r2SCAN+rVV10 run on monoclinic Rb2PaI8 (C2/m) finished: computed band gap with spin-orbit coupling = 0.00 eV
r2SCAN run on Y2CuGa2 (C2/m) finished: resistivity times mean free path along worst axis = 44.1 ×10⁻¹⁶ Ω m²